DFT results

With scalar-relativistic r²SCAN, we obtain for an isolated Cl⁰–Mo⁰ atom pair (lowest electronic state found, positive if the Mo end is positive) a μ at 0.25 Å separation of -0.27 D, a μ at 0.3 Å separation of -1.00 D, a μ at 0.35 Å separation of -0.56 D, a μ at 0.4 Å separation of -0.18 D, a μ at 0.45 Å separation of -0.36 D and a μ at 0.5 Å separation of -0.37 D.

Calculations on gaseous C3H6F5NOSi (SMILES C[N+]1(C)O[Si-]1(F)(F)C(F)(F)F) (from the crystal with space group Pnma, 4 formula units per primitive cell) with rev-vdW-DF2 yield an electric dipole moment of 6.25 D, a harmonic wavenumber of the lowest-frequency vibrational mode of 35 1/cm, an average length of the Si–F bonds of 1.606 Å, an average length of the Si–O bonds of 1.667 Å, an average length of the Si–C bonds of 1.930 Å and an average length of the Si–N bonds of 2.027 Å.

Calculations on gaseous Zn(SiH3)2 with PBE0-D3(BJ) yield a molecular dipole moment of 0.00 D, an ε$_{HOMO}$ of -6.88 eV, a computed ΔE$_{HOMO}$-LUMO of 5.43 eV, a zero-point correction of 126.1 kJ/mol, a standard-state entropy at 298 K of 337 J/(mol K) and a calculated harmonic wavenumber of the strongest IR absorption band of 836 1/cm.

Calculations on gaseous AlH2I with ωB97X-D3(BJ) yield an electric dipole moment of 1.02 D.

Calculations on an isolated H⁰–Kr⁰ atom pair (lowest electronic state found, positive if the Kr end is positive) with scalar-relativistic r²SCAN yield a μ at 0.05 Å separation of 0.65 D, a μ at 0.07 Å separation of 0.65 D, a μ at 0.1 Å separation of 0.60 D, a μ at 0.125 Å separation of 0.66 D, a μ at 0.15 Å separation of 0.79 D and a μ at 0.2 Å separation of 1.00 D.

Calculations on an isolated pair of neutral Na and Y atoms (lowest electronic state found, positive if the Y end is positive) with scalar-relativistic r²SCAN yield a μ at 1.8 Å separation of -0.33 D, a μ at 2 Å separation of -0.82 D, a μ at 2.2 Å separation of -1.25 D, a μ at 2.4 Å separation of -1.59 D, a μ at 2.6 Å separation of -1.92 D and a μ at 2.8 Å separation of -2.24 D.

Calculations on an isolated Be⁰–Ni⁰ atom pair (lowest electronic state found, positive if the Ni end is positive) with scalar-relativistic r²SCAN yield a μ at 1.4 Å separation of 0.73 D, a μ at 1.5 Å separation of 0.78 D and a μ at 1.6 Å separation of 0.82 D.

With scalar-relativistic r²SCAN, we obtain for an isolated Co⁰–Ag⁰ atom pair (lowest electronic state found, positive if the Ag end is positive) a μ at 0.7 Å separation of 1.26 D, a μ at 0.8 Å separation of 1.18 D, a μ at 0.9 Å separation of 1.39 D, a μ at 1 Å separation of 0.86 D, a μ at 1.1 Å separation of 0.56 D and a μ at 1.2 Å separation of 0.54 D.